DFT results

GaAs, Pt at the Ga position (Pt_Ga), charge 0, spin 3/2, about Td symmetry, nucleus: As with 4 Ga at 2.45 to 2.46 Å, 10.12 Å from the atom with the most spin, mean of 12 alike by HSE06 (remark: the ground state is unsure) → ⁷⁵As nuclear quadrupole coupling constant 1.13 MHz, ∫(ρ↑ − ρ↓) dV over the atom's Voronoi cell 0.007 electrons, l = 1 component of the spin population in the atom's PAW sphere 0.004 electrons